First-principles data

Within r²SCAN, F6Rb2Th in P-62m, #189 is found to have an effective mass of holes in the a–b plane of 25 mₑ and a m<sub>h</sub>* along c of 5.3 mₑ.
Within r²SCAN, PbAcTaO<sub>6</sub> in P-31c is found to have an effective mass of holes in the a–b plane of 7.0 mₑ and a m<sub>h</sub>* along c of 3.8 mₑ.
Tl2CeSb2S6 in C2/m was studied in r2SCAN+rVV10, where its effective hole mass 5° away from the [10−1] direction equals 0.57 mₑ, its hole effective mass along the b axis equals 1.1 mₑ and its effective hole mass 12° away from the [101] direction equals 4.5 mₑ.
C4H26B14N4O26 in P-1 was studied in r2SCAN+rVV10, where its effective hole mass 3° away from the [110] direction equals 8.8 mₑ.
CaLaGa3OS6 in P21 was studied in r²SCAN, where its hole effective mass along the b axis equals 1.6 mₑ, its hole mass 7° off the c-axis equals 2.0 mₑ and its m<sub>h</sub>* (7° from a*) equals 2.5 mₑ.
RbPrSeS in R3m was studied in r2SCAN+rVV10, where its effective mass of holes in the a–b plane equals 0.63 mₑ and its m<sub>h</sub>* along c equals 3.5 mₑ.
CsTl<sub>3</sub>Se<sub>2</sub> in C2/m was studied in r2SCAN+rVV10, where its hole effective mass along the b axis equals 0.74 mₑ, its effective hole mass 15° away from the [101] direction equals 0.86 mₑ and its effective hole mass 18° away from the [10−1] direction equals 2.9 mₑ.
Within r2SCAN+rVV10, Ca<sub>2</sub>AlO<sub>3</sub>Cl in P4/nmm is found to have an effective mass of holes in the a–b plane of 0.86 mₑ.
PdBrCl in P2<sub>1</sub>/c was studied in r2SCAN+rVV10, where its hole effective mass along the b axis equals 1.4 mₑ, its hole effective mass at 17° from the normal to the ab plane equals 1.9 mₑ and its hole eff. mass (17° from a) equals 3.2 mₑ.
Within r²SCAN, Gd2MoO6 in I-42m is found to have an effective mass of holes in the a–b plane of 1.8 mₑ and a m<sub>h</sub>* along c of 45 mₑ.
Within r2SCAN+rVV10, NH4Zn(HPO4)(H2PO4) in P21/c is found to have a hole mass 3° off the c-axis of 10 mₑ.
Within r2SCAN+rVV10, CuAsCl in R-3m is found to have an effective mass of holes in the a–b plane of 2.9 mₑ and a m<sub>h</sub>* along c of 0.44 mₑ.
Within r²SCAN, BaGe<sub>2</sub>F<sub>6</sub> in C2/c is found to have a m<sub>h</sub>* (12° from a*) of 1.3 mₑ, a hole effective mass along the b axis of 2.7 mₑ and a hole mass 12° off the c-axis of 9.5 mₑ.
Fe<sub>6</sub>O<sub>7</sub>F<sub>5</sub> in C2 was studied in r2SCAN+U, where its hole effective mass along the b axis equals 0.91 mₑ, its hole effective mass at 20° from the normal to the ab plane equals 2.3 mₑ and its effective hole mass 9° away from the [10−1] direction equals 3.4 mₑ.
Within r2SCAN+rVV10, CsTbTe<sub>2</sub> in P6<sub>3</sub>/mmc is found to have an effective mass of holes in the a–b plane of 0.43 mₑ.
Within r²SCAN, Li<sub>2</sub>LaAlO<sub>4</sub> in I-42m is found to have an effective mass of holes in the a–b plane of 2.5 mₑ and a m<sub>h</sub>* along c of 2.1 mₑ.